* dried amorphous SiO2, with strained, exposed Si and 1.4 free OH per nm², reaction O-H* + Hf(MeCp)2Me(OMe) → O-Hf(MeCp)2Me* + MeOH (Hf(MeCp)2Me(OMe) = methoxo(methyl)bis(methylcyclopentadienyl)hafnium), 1.45 nm² cell, gas at 10 Pa: transition-state theory on optB88-vdW//r2SCAN+rVV10 (remark: r2SCAN+rVV10 missed its lab check on sticking probabilities; one patch of a glass that a learned potential made; the slab has a lower form; with estimated vibrations) common logarithm of the net per-site reaction rate in s⁻¹ at 150 °C, competition from other reactions ignored -2.4, common logarithm of the net per-site reaction rate in s⁻¹ at 250 °C, competition from other reactions ignored 0.5, common logarithm of the net per-site reaction rate in s⁻¹ at 350 °C, competition from other reactions ignored 1.5, common logarithm of the net per-site reaction rate in s⁻¹ at 450 °C, competition from other reactions ignored 0.7